Calculated properties

HSE06 predicts that a W_Si center in diamond cubic elemental silicon (space group Fd-3m) (most stable configuration of each charge state) (remark: a charge isn't stable at this strain) has a formation energy shift for q = -1 at EF = EV under -2% in-plane biaxial strain on (001), energetically preferred orientation of -101 meV and a formation energy shift for q = -1 at EF = EV under +2% in-plane biaxial strain on (001), energetically preferred orientation of -311 meV.

PBEsol + defect scattering theory predicts that substitutional Cl in Ru (space group #194) has a direction-averaged residual resistivity per atomic percent in the dilute limit of 9.46 μΩ cm per at.%.

transition-state theory on optB88-vdW//r²SCAN+rVV10 gives the reaction [C4H12NSi]* + Ru(tmm)(CO)3 → [C4H12NSi]Ru(tmm)(CO)2* + CO (Ru(tmm)(CO)3 = tricarbonyl(trimethylenemethane)ruthenium) at a full inhibitor layer of bis(dimethylamino)dimethylsilane (bound by SiMe2(NMe2)2 + H* → SiC4H12N* + C2H7N; 0.7 per nm²) on methylated amorphous SiO2 (a model of SiOCH), with 2.8 Si-CH3 and 1.4 OH per nm² (1.45 nm² cell, gas at 10 Pa) (remark: not checked against measurements; an unconfirmed saddle; one patch of a glass that a learned potential made; the slab may have a lower form; with estimated vibrations) a log10(net TOF / s⁻¹) at 150 °C, without competing reactions of -15.3, a log10(net TOF / s⁻¹) at 250 °C, without competing reactions of -12.5 and a log10(net TOF / s⁻¹) at 350 °C, without competing reactions of -10.6.

LAK on r²SCAN geometries gives an In atom (bonded to 5 O; 2.15 Å from the defect) at an O vacancy (charge 0; the missing O was bonded to 4 In; nearest metals In at 1.9 Å, In at 2.1 Å, In at 2.2 Å, Ga at 3.3 Å and In at 3.6 Å) in amorphous oxide of In and Ga in the atomic ratio 1:2 (remark: such values missed their lab check, which had only other elements; a learned potential made the glass) an indium-115 quadrupolar coupling C_Q of -151 MHz.

r²SCAN+rVV10 gives polar orthorhombic (Pca21) ZrO2 with Y on 6.25% of the cation sites and compensating vacancies on 1.56% of the O sites ((111) film at -1% biaxial strain, one quasi-random Zr30Y2O63 cell, uniform polarization reversal through the tetragonal structure) (remark: this method missed its lab check; real films switch at far lower fields) an intrinsic coercive field from the maximum slope of the switching path, forward of 7.0 MV/cm and an intrinsic coercive field for backward switching, from the steepest slope of the energy path of 5.7 MV/cm.

PBE0-D3(BJ)//ωB97X-D3(BJ) gives the process RhH(OAc)₂(g) + e⁻ → Rh(OAc)₂(g) + H⁺(g) + 2e⁻ (remark: not checked against measurements) a thermochemical threshold at 0 K of 16.10 eV.

HSE06 gives an O vacancy near the interface of Si4O5N2 on Si(001) (1.3 Å into the amorphous Si4O5N2 from interface 2, at a site bonded to 2 Si, Fermi level at the VBM of Si, against O2 molecules) (remark: one site in one model; not checked against measurements) a formation energy (q = +2) of 6.58 eV, a formation energy (q = +1) of 6.55 eV and a formation energy (q = 0) of 4.89 eV.

r²SCAN+rVV10 with HSE06 band edges predicts that an Al_Sb center in rhombohedral diantimony tritelluride (space group R-3m) (under the most favourable growth conditions for the dopant, Δμ_Al = -1.04 eV and Δμ_Sb = -0.05 eV relative to the elemental phases) (remark: an unsure finite-size correction; not checked against measurements) has an E_f(q = 0, EF = E_VBM) of 0.35 eV and a defect formation enthalpy with the Fermi energy at midgap of 0.35 eV.

r²SCAN+rVV10 predicts that a freestanding Hf₀.₅Zr₀.₅O₂ membrane with (110) faces and 8 cation layers, derived from the polar oIII polymorph (Pca2_1) (bare faces, alternately stacked Hf and Zr planes, polar direction parallel to c) (remark: not checked against measurements) has a normalised mid-film polar displacement δ/δ_bulk along the bulk displacement direction of 97 %, a magnitude of the in-plane cation off-centering relative to the anions at the slab center of 0.281 angstrom and a magnitude of the out-of-plane cation–anion polar displacement at the film center of 0.000 angstrom.

r²SCAN on rescaled PBEsol geometries predicts that a free-standing [100] nanowire (d = 0.59 nm) of Co (cobalt metal) (space group Fm-3m) (9-atom repeat unit) (remark: another spin state competes) has a maximum atomic magnetic moment of 2.14 Bohr magnetons, a minimum atomic magnetic moment m_min (negative when opposite to the largest moment) of 1.87 Bohr magnetons and a net magnetic moment per 9-atom cell (sum of atomic moments) of 18.03 Bohr magnetons.

r2SCAN predicts that an O atom (bonded to 1 In, 1 Ga and 1 Zn; 3.70 Å from the defect) at interstitial H (charge -1; as H on metal; nearest metals Ga at 1.5 Å, Ga at 2.5 Å, In at 2.6 Å, In at 3.0 Å and In at 3.1 Å) in amorphous In-Ga-Zn oxide (In:Ga:Zn = 2:2:1) (remark: such values missed their lab check; a learned potential made the glass; usually not the lowest form at this charge; includes a lasting rearrangement of the glass) has a ¹⁷O quadrupole coupling constant (C_Q) of 5.05 MHz and an EFG asymmetry parameter η of 0.49.

ωB97M-V//r²SCAN+rVV10 gives the reaction Zr(HCOO)4* → Zr vacancy + Zr(HCOO)4(g) at a top Zr atom (originally bonded to 6 F) on β-ZrF4(100) (1.54 nm² cell) (remark: not checked against measurements; a state may be metastable) an energy required for desorption of the etch product of 4.74 eV.

RPBE on r²SCAN geometries predicts that substitutional V on the Ag site at the (111) intrinsic stacking fault in Ag (metallic silver) (space group Fm-3m) (remark: not checked against measurements) has a segregation energy at the site closest to the fault plane (negative = bound) of 0.017 eV and a ΔE_seg (most favorable site near the fault, negative = segregation favored) of 0.001 eV.

LAK on r²SCAN geometries predicts that an O atom (neighbours Ga at 1.84 Å (which has 3 O), In at 2.05 Å (6 O), In at 2.28 Å (6 O); 3.01 Å from the defect) at an O vacancy (charge +1; the missing O was bonded to 2 In, 1 Ga and 1 Zn; nearest metals Ga at 2.0 Å, Zn at 2.5 Å, In at 2.7 Å, In at 3.1 Å and In at 3.6 Å) in a-InGaZnO (In:Ga:Zn = 3:2:1) (remark: a learned potential made the glass; it may ionize in a larger cell; this form is never the stable one in HSE06) has a Ns↑ − Ns↓ in the atom's PAW sphere of 0.007 electrons and a p-orbital spin population in the atom's PAW sphere of 0.042 electrons.

a mean-field microkinetic model on rev-vdW-DF2 (worse than guessing on published processes) gives thermal ALD of CuAl2 on Al-terminated θ-CuAl2(001) from Cu(dmap)2, then AlH(CH3)2 (doses: 10 Pa for 2 s then 100 Pa for 10 s, with 5 s purges, dmap: 1-dimethylamino-2-propoxide) (remark: this model missed its lab check; the precursor already loosens a ligand as it lands; the model has no sink for the precursor's carbon, so any that stays limits growth; saturation is unsure, as dense layers rebuild the surface; the cycles deposit an excess of the co-reactant's metal, off the film's composition, with solid C favoured; the co-reactant alone keeps depositing its own metal) a net Al growth per cycle at 200 °C of 2200 atoms/nm², a net Cu growth per cycle at 200 °C of 1.4 atoms/nm², a net Al growth per cycle at 300 °C of 48000 atoms/nm² and a net Cu growth per cycle at 300 °C of 1.2 atoms/nm².

scalar-relativistic Hartree-Fock predicts that a two-atom system of uncharged Sb and Os in free space (lowest electronic state found, relative to the separated-atom limit) (remark: not checked against measurements; lacks spin-orbit coupling, which matters here) has an interaction potential at an internuclear distance of 1.1 Å of 202.4 eV, an interaction potential at an internuclear distance of 1.2 Å of 133.5 eV, an interaction potential at an internuclear distance of 1.3 Å of 89.12 eV, an interaction potential at an internuclear distance of 1.4 Å of 59.47 eV, an interaction potential at an internuclear distance of 1.5 Å of 40.05 eV and an interaction potential at an internuclear distance of 1.6 Å of 26.14 eV.

RPBE on rescaled r²SCAN geometries predicts that an unsupported 0.64-nm-thick nanosheet with (100) faces, made of TiN (titanium(III) nitride) (space group Fm-3m) (thickness 3 ML, temperature 300 K, current direction [001]) (remark: not checked against measurements) has a ballistic-limit G/W (chemical potential shift Δμ = -0.2 eV) of 8.64 G₀/nm, a ballistic-limit G/W (chemical potential shift Δμ = -0.1 eV) of 8.81 G₀/nm, a ballistic-limit G/W (chemical potential shift Δμ = +0.1 eV) of 8.90 G₀/nm and a ballistic-limit G/W (chemical potential shift Δμ = +0.2 eV) of 9.09 G₀/nm.

r²SCAN + T-matrix and Boltzmann transport predicts that a Pd_C center in C (carbon) (space group Fd-3m) (charge state +1, 1 unpaired electron, free-carrier scattering neglected, defect concentration 1 × 10²⁰ cm⁻³) (remark: this method missed its lab check on dopants that give free carriers; leaves out scattering by the defect's spin or reorientation; rough, as its spin state depends on the k-points) has an average rate of phonon scattering by defects at 4 THz from bond-stiffness changes alone of 3.5 ns⁻¹, an average rate of phonon scattering by defects at 6 THz from bond-stiffness changes alone of 35 ns⁻¹, an average rate of phonon scattering by defects at 8 THz from bond-stiffness changes alone of 370 ns⁻¹, an average rate of phonon scattering by defects at 12 THz from bond-stiffness changes alone of 160 ns⁻¹, an average rate of phonon scattering by defects at 16 THz from bond-stiffness changes alone of 140 ns⁻¹ and an average rate of phonon scattering by defects at 24 THz from bond-stiffness changes alone of 100 ns⁻¹.

r²SCAN+rVV10 gives the reaction Si-H + H2S → Si-SH + H2 of one molecule with one Si-H bond in hydrogenated amorphous silicon carbonitride (a-SiCN:H, 39 at.% H, Si₃₆N₂₂C₂₈H₅₄ cell) (scission of one typical 1.5 Å bond, first shell of attacked Si: 1 H + 1 N + 2 C, of departing H: 1 Si) (remark: barely checked against measurements; the glass is a bond-switching model; probably about 0.2 eV too low, to judge by coupled cluster on molecules) a transition state energy ETS (referenced to the free gas and pristine glass) of 1.69 eV and an activation energy relative to the molecule's lowest-energy state next to the bond of 2.16 eV.

rev-vdW-DF2//r²SCAN+rVV10 gives the etch step *SnF + *O + HF(g) + HF(g) → *SnF-F + *O-H + HF(g) (HF splitting its H-F bond over SnF and O, with a second HF as the proton's relay) on fluorinated rutile SnO2(110), with 4.7 terminal F and 4.7 bridging F per nm² (in-plane cell area of 1.29 nm²) (remark: not checked against measurements; sensitive to the slab's thickness) a co-adsorption energy of the two reactant molecules (negative if bound) of -0.76 eV.

harmonic transition-state theory on rev-vdW-DF2 predicts that the elementary step SiH₂F* → SiH₂* + F* at the Co/Si-terminated (100) surface of CoSi (remark: this method missed its lab check on barriers) has a log10 of the forward rate coefficient in s⁻¹ at 200 °C of 7.5, a log10 of the forward rate coefficient in s⁻¹ at 300 °C of 8.4, a log10 of the forward rate coefficient in s⁻¹ at 400 °C of 9.0 and a log10 of the reverse reaction rate per site in s⁻¹ at unit coverages and 300 °C of 11.0.

r²SCAN on HSE06 geometries gives Hᵢ–F_O in Si₂N₂O (disilicon dinitride oxide) (space group Cmc2₁) (charge -1, spin 1/2, about Cs symmetry, nucleus: Si with 1 H at 1.76 Å, 3 N at 1.79 to 1.81 Å, 1 F at 1.90 Å and 1 Si at 2.47 Å, with the most spin, mean of 2 alike) (remark: this charge is never the stable one) a ∫(ρ↑ − ρ↓) dV over the atom's Voronoi cell of 0.243 electrons.

PBEsol ΔSCF on r²SCAN geometries predicts that interstitial H in 2H-WSe2 (space group P63/mmc) (2H polytype, at the measured lattice, charge +1, atom: Se with 3 W at 2.53 to 2.55 Å, 2.6 Å from the defect) (remark: such values missed their lab check, which had only other elements) has a Se 3d XPS chemical shift relative to the defect-free host of 0.45 eV.

harmonic transition-state theory on RPBE//rev-vdW-DF2 predicts that the reaction Mo(N(CH3)2)4* + O* → Mo(CH3NCH2)(N(CH3)2)3* + OH* on Mo(110) precovered with 9.1 O per nm² (A = 1.75 nm²) (remark: may be too fast, as any rise to the separated fragments isn't counted) has a log10 of the forward rate constant in s⁻¹ at 200 °C, per site at unit coverages of 0.1, a log10 of the forward rate constant in s⁻¹ at 300 °C, per site at unit coverages of 2.3 and a log10 of the forward rate constant in s⁻¹ at 400 °C, per site at unit coverages of 3.9.

HSE06 ΔSCF predicts that an O atom (bonded to 1 Si at 1.53 Å; 0.0 Å from the defect's centre; 3.4 Å into the amorphous SiO2 from the interface at the Si face (0001) of 4H-SiC) at an O dangling bond (backed by one Si) (charge -1; 3.4 Å into the amorphous SiO2 from the interface at the Si face (0001) of 4H-SiC) in a stack of SiO₂/4H-SiC (polar faces) (remark: atoms' shifts narrowly missed their lab check; one small model of the interface) has an O 1s BE shift (reference: mean peak position inside the amorphous SiO₂, defect absent) of -5.27 eV.

TASK on r²SCAN geometries gives Si-site-doped SiGe (F-43m) with 2.2×10²⁰ N atoms per cm³ (0.926% of that sublattice) (non-SOC calculation, ordered alloy host at its undoped r2SCAN lattice constants, periodic neutral impurity array) (remark: not checked against measurements) a conduction band energy at the L point with respect to the CBM in the pristine host of 0.541 eV.

PBEsol ΔSCF on HSE06 geometries predicts that a Si atom (bonded to 4 O at 1.59 to 1.64 Å; 6.0 Å into the amorphous SiO2 from the interface at the N face (000-1) of Al0.25Ga0.75N) in a stack of polar-oriented Al₀.₂₅Ga₀.₇₅N with SiO₂ overlayers (remark: atoms' shifts narrowly missed their lab check; one small model of the interface; the frozen core made Si's shifts 12% too large in test molecules) has a Si 2p XPS peak shift towards higher binding energy from the average position inside the amorphous SiO₂ of -0.11 eV, a ΔEB(Si 2p, initial state) relative to the amorphous SiO₂ interior mean of -0.16 eV and a screening contribution to the Si 2p binding energy shift relative to the average in the amorphous SiO₂ interior of 0.05 eV.

a collision-limit estimate on r²SCAN-D4//PBE0-D3(BJ) gives the gas-phase reaction BiCl2(NiPr2) → BiCl2 + NiPr2 (remark: not checked against measurements) an upper bound on log10(k∞/s⁻¹) at 200 °C of 1.8, an upper bound on log10(k∞/s⁻¹) at 300 °C of 4.9 and an upper bound on log10(k∞/s⁻¹) at 400 °C of 7.1.

r²SCAN+rVV10 predicts that C_Se substitutional impurity in unsupported Janus monolayer MoSSe with 2H structure has an equilibrium charge state at midgap of 0.00 e.

scalar-relativistic Hartree-Fock gives a two-atom system of uncharged Ca and Ru in free space (lowest electronic state found, relative to the separated-atom limit) (remark: not checked against measurements) an interaction potential at an internuclear distance of 1.2 Å of 47.71 eV, an interaction potential at an internuclear distance of 1.3 Å of 31.16 eV, an interaction potential at an internuclear distance of 1.4 Å of 20.55 eV, an interaction potential at an internuclear distance of 1.5 Å of 13.91 eV, an interaction potential at an internuclear distance of 1.6 Å of 9.543 eV and an interaction potential at an internuclear distance of 1.8 Å of 5.071 eV.

B2GP-PLYP-D3(BJ)//ωB97X-D3(BJ) gives gaseous Ge(CH2tBu)Cl3 (name: trichloro(neopentyl)germane) (remark: not checked against measurements) a vertical IP of 10.55 eV, an adiabatic electron affinity (EA_a) of 1.17 eV and a vertical photodetachment energy of the anion of 3.01 eV.

PBE0-D3(BJ) gives the gas-phase reaction Ir(CH2CHCH2)(CO)3 → Ir(CH2CHCH2)(CO)2 + CO (remark: not checked against measurements) a reaction enthalpy ΔrH at T = 298 K of 86.1 kJ/mol and a ΔrS at 298 K, 1 bar of 152 J/(mol K).